| Compound | Symmetry | Case | Functional | Remark | Result |
|---|---|---|---|---|---|
| GaInZnO₄ | R3m | interstitial Ar atom, chemical potentials referenced to the elemental phases | r2SCAN with HSE06 band edges | a lower state may be missing; not checked against measurements | formation energy with Fermi level in mid gap 5.20 eV; most stable charge with Fermi level in mid gap 2 e |
| HfO₂ | Pca2₁ | interstitial Mo atom, chemical potentials referenced to the elemental phases | HSE06 hybrid DFT | a lower state may be missing; a hybrid suits this metal reservoir poorly; not checked against measurements | formation energy with Fermi level in mid gap 5.21 eV; most stable charge with Fermi level in mid gap 2 e; formation energy with Fermi level at valence band top (charge +5) -7.01 eV; formation energy with Fermi level at valence band top (charge +4) -5.63 eV; formation energy with Fermi level at valence band top (charge +3) -3.63 eV; formation energy with Fermi level at valence band top (charge +2) -0.86 eV |
| c-BAs | - | Ta-on-B substitution, chemical potentials referenced to the elemental phases | HSE06 hybrid DFT | a hybrid suits this metal reservoir poorly; not checked against measurements | formation energy with Fermi level in mid gap 5.12 eV; most stable charge with Fermi level in mid gap 0.00 e; formation energy with Fermi level at valence band top (charge +2) 4.20 eV; formation energy with Fermi level at valence band top (charge +1) 4.38 eV; formation energy with Fermi level at valence band top (charge 0) 5.12 eV; formation energy with Fermi level at valence band top (charge -1) 6.38 eV |
| fluorite CaF₂ | - | Hf-on-Ca substitution, chemical potentials referenced to the elemental phases | rev-vdW-DF2 with HSE06 band edges | not checked against measurements | formation energy with Fermi level in mid gap 0.17 eV; most stable charge with Fermi level in mid gap 2 e |
| ZrHfO₄ | P2₁ | Si-on-O substitution, ordered alloy structure, 2a position with a local environment of 2 Zr, 1 Hf and 1 O at distances averaging 2.21 Å, each μ fixed at its elemental reference value | HSE06 hybrid DFT | an unsure finite-size correction; not checked against measurements | formation energy with Fermi level in mid gap 5.18 eV; most stable charge with Fermi level in mid gap 6 e; formation energy with Fermi level at valence band top (charge +6) -12.06 eV |
| monoclinic ZrO₂ | P2₁/c | Ge-on-Zr substitution, chemical potentials referenced to the elemental phases | rev-vdW-DF2 with HSE06 band edges | not checked against measurements | formation energy with Fermi level in mid gap 6.75 eV; most stable charge with Fermi level in mid gap 0.00 e |
| zinc-blende GeSi | F-43m | Cu-on-Ge substitution, chemical potentials referenced to the elemental phases | HSE06 hybrid DFT | not checked against measurements | formation energy with Fermi level in mid gap 2.28 eV; most stable charge with Fermi level in mid gap -1 e; formation energy with Fermi level at valence band top (charge -1) 2.83 eV; formation energy with Fermi level at valence band top (charge -2) 3.48 eV |
| cubic TiSrO₃ | Pm-3m | Cr-on-Sr substitution, chemical potentials referenced to the elemental phases | r2SCAN with HSE06 band edges | not checked against measurements | formation energy with Fermi level in mid gap 3.14 eV; most stable charge with Fermi level in mid gap 1 e |